DFT results

O vacancy capturing one H in amorphous In-Sn-O (In:Sn = 1:1), 4 sampled sites that can trap electrons, Fermi level at the conduction band minimum / HSE06 (relaxed in HSE06) (remark: a learned potential made the glass; not checked against measurements) / share of sites whose stable charge is +1 100 %
interstitial H in amorphous In-W-Zn oxide (In:W:Zn = 3:1:2), 17 sampled sites that can trap electrons, Fermi level at the conduction band minimum / HSE06 (relaxed in HSE06) (remark: a learned potential made the glass; not checked against measurements; single trapped electrons weren't searched, and may be lower in hybrids) / share of sites whose stable charge is +1 53 % / share of sites whose stable charge is -1 47 %
H interstitial in amorphous In-Ga-Sn-O (In:Ga:Sn = 1:1:1), 11 sampled sites that can trap electrons, Fermi level at the conduction band minimum / HSE06 (relaxed in HSE06) (remark: a learned potential made the glass; not checked against measurements) / share of sites whose stable charge is +1 100 %